Formula	Symmetry	Theory	Mass per unit volume [g/cm3]	E$_{compound}$ − E$_{competing}$ phases [meV per atom]	Cohesive energy [eV/atom]	Total DOS at the Fermi energy [per eV per atom]
Fe3GeAs2	P-62m	r2SCAN meta-GGA	7.21	78	3.96	0.47
CaP$_{2}$Sn$_{2}$	R$\bar{3}$m	r2SCAN meta-GGA	4.58	-17	3.67	0.071